[r²SCAN+U] UTiF6 (space group Immm, no. 71): net spin moment = 0.5 μB per atom
[r²SCAN] MgZrTi2N (space group P4/mmm, no. 123): net spin moment = 0.0 μB per atom
[r²SCAN] AcH2F6 (space group C2/m, no. 12): net spin moment = 0.1 μB per atom
[r²SCAN+U+rVV10] CsCoScCl6 (space group C2): net spin moment = 0.3 μB per atom
[r²SCAN+U] FeMoSbO6 (space group P4_2nm, no. 102): net spin moment = 0.0 μB per atom
[r²SCAN] AgRu(SO4)2 (space group C2/m, no. 12): net spin moment = 0.0 μB per atom
[r²SCAN+U] RbMnPO4 (space group P21): net spin moment = 0.0 μB per atom
[r²SCAN] PaFeH5 (space group Immm, no. 71): net spin moment = 0.0 μB per atom
[r²SCAN+U] Ag2Cu3Cl8 (space group C2/m, no. 12): net spin moment = 0.0 μB per atom
[r²SCAN] SrMnRuP2 (space group I-4m2, no. 119): net spin moment = 0.0 μB per atom
[r²SCAN] Zr5VRu4 (space group P4/mmm, no. 123): net spin moment = 0.0 μB per atom
[r²SCAN] ScTaFeCo (space group P4mm, no. 99): net spin moment = 0.0 μB per atom
[r²SCAN+U] K3SrCe2O6 (space group C2/m, no. 12): net spin moment = 0.1 μB per atom
[r²SCAN+U] NaLa2CoO6 (space group P2_1/c, no. 14): net spin moment = 0.0 μB per atom
[r²SCAN+U] Sr2InWO6 (space group P2_1/c, no. 14): net spin moment = 0.1 μB per atom
[r²SCAN] La2AuGe (space group P2_1/m, no. 11): net spin moment = 0.1 μB per atom